Li4Sn2S5O in Cm | LDA (remark: doubtful: it includes the strain energy of another functional's geometry) | enthalpy of mixing ΔH_mix from the Cmc21 end members Li2SnO3 and Li2SnS3: 37.22 meV atom⁻¹